First-principles data

Within DFT (r2SCAN), TlSr₂LaO₄ in No. 123 is found to have a density of 6.88 g/cm³, an energy above competing phases of 270 meV/atom, a cohesive energy of 5.12 eV/atom and a states at Fermi level of 0.17 per eV per atom.

SrMg₂ Laves phase was studied in DFT (r2SCAN), where its density equals 2.41 g/cm³, its energy above competing phases equals -39 meV/atom, its cohesive energy equals 1.85 eV/atom and its states at Fermi level equals 0.67 per eV per atom.

Within r²SCAN+U, Y₂MoO₆ in No. 13 is found to have a density of 5.51 g/cm³.

Within DFT (r2SCAN), La5Bi3Al8O24 in R3 is found to have a density of 7.30 g/cm³ and a cohesive energy of 6.19 eV/atom.

RbBiO₃ in No. 227 was studied in DFT (r2SCAN), where its density equals 6.59 g/cm³, its energy above competing phases equals 32 meV/atom and its cohesive energy equals 3.54 eV/atom.

Ti2CN in I41/amd was studied in DFT (r2SCAN), where its density equals 5.16 g/cm³, its energy above competing phases equals -7 meV/atom, its cohesive energy equals 6.95 eV/atom and its states at Fermi level equals 0.31 per eV per atom.

Within DFT (r2SCAN), MgMnB₄ in No. 55 is found to have a density of 3.90 g/cm³, an energy above competing phases of -5 meV/atom, a cohesive energy of 5.25 eV/atom and a states at Fermi level of 0.11 per eV per atom.

Within DFT (r2SCAN), Ag2Cr3Hf4Si3O24 in R32 is found to have a density of 4.69 g/cm³, an energy above competing phases of 51 meV/atom and a cohesive energy of 6.04 eV/atom.

Within r²SCAN+U, MnGe₂O₆ in No. 136 is found to have a density of 5.87 g/cm³ and an energy above competing phases of 0 meV/atom.

LuSc₅Au₆Sb₈ in No. 160 was studied in r²SCAN+rVV10, where its density equals 8.82 g/cm³, its energy above competing phases equals 90 meV/atom, its cohesive energy equals 4.20 eV/atom and its states at Fermi level equals 0.19 per eV per atom.

V₂Mo₃H in No. 119 was studied in DFT-PBEsol, where its density equals 8.74 g/cm³ and its states at Fermi level equals 0.42 per eV per atom.

Within r²SCAN+rVV10, H2Xe in I4/mmm is found to have a density of 2.39 g/cm³, an energy above competing phases of 23 meV/atom and a cohesive energy of 1.59 eV/atom.